Q: What does r2SCAN ΔSCF give for a vacancy of S next to a vacancy of S in 2H-MoS2 (P63/mmc) (2H polytype, at the measured lattice, charge 0, atom: S with 3 Mo at 2.38 to 2.44 Å, 3.1 Å from the defect) (remark: such values missed their lab check, which had only other elements)?
A: The S 2p core-electron binding energy shift (ΔCEBE) relative to the pristine lattice is 0.07 eV, the initial-state component of the sulfur 2p XPS chemical shift, referenced to the defect-free host is 0.11 eV and the screening contribution to the S 2p binding-energy shift with respect to the pristine crystal is -0.04 eV.